DFT results

r2SCAN meta-GGA gives AgCuSnF6 (P-31c) a PDOS(E_F) of silver 4d orbitals per eV per atom of Ag of 0.005, a PDOS(E_F) of copper 3d orbitals per eV per atom of Cu of 2.40, a PDOS(E_F) of tin 5s orbitals per eV per atom of Sn of 0.015, a PDOS(E_F) of tin 5p orbitals per eV per atom of Sn of 0.009 and a PDOS(E_F) of fluorine 2p orbitals per eV per atom of F of 0.026.